First-principles data

Q: What does r2SCAN ΔSCF on r2SCAN+rVV10 geometries give for a surface Al atom (bonded to 3 O, and to 2 F of the adsorbate; 0.9 Å below the adsorbate-free surface's top heavy atom) beside reacted XeF2 (split into Xe (with no bond to the surface) and 2 × F (on Al)) on amorphous Al2O3 bearing 7.2 OH groups per square nanometer (surface concentration Γ = 0.90 nm⁻²) (remark: its lab check passed, but had no case like this; one small patch, and a learned potential made the glass; the surface is metastable, as it has a lower form; its calibration, in a metal, may not carry over; other products may be lower)?
A: The Al 2p3/2 binding energy (referenced to the vacuum level of the adsorbate-free surface, calibrated to one measured line) is 80.29 eV.

Task: estimate the r2SCAN ΔSCF on r2SCAN+rVV10 geometries result for a surface Al atom (bonded to 6 Ru and 3 Al, and to 2 C of the adsorbate; 0.3 Å below the adsorbate-free surface's top heavy atom) beside reacted thiophene (rearranged) on bare RuAl(110) (coverage 1.00 per nm²) (remark: its lab check passed, but had no case like this; its calibration, in a metal, may not carry over; other products may be lower).
Answer: Fermi-referenced Al 2p3/2 XPS binding energy calibrated to a single measured peak 71.99 eV

Task: estimate the r2SCAN ΔSCF on r2SCAN+rVV10 geometries result for an Al atom (bonded to 3 Cl, and to Ni of the surface) of intact adsorbed AlCl3 on bare NiAl(110) (coverage 1.08 per nm²) (remark: its lab check passed, but had no case like this; its calibration, in a metal, may not carry over).
Answer: Fermi-referenced Al 2p3/2 XPS binding energy calibrated to a single measured peak 73.94 eV

Q: What does HSE06 ΔSCF on r2SCAN+rVV10 geometries give for a surface Al atom (bonded to 3 N, and to O of the adsorbate; 0.1 Å above the adsorbate-free surface's top heavy atom) beside reacted MoO2Cl2 (split into ClMoO2 (on Al and N) and Cl (on Al)) on bare AlN(10-10) (coverage 1.08 per nm²) (remark: its lab check passed, but had no case like this; its calibration, in a metal, may not carry over; other products may be lower)?
A: The Al 2p3/2 binding energy (referenced to the vacuum level of the adsorbate-free surface, calibrated to one measured line) is 78.23 eV.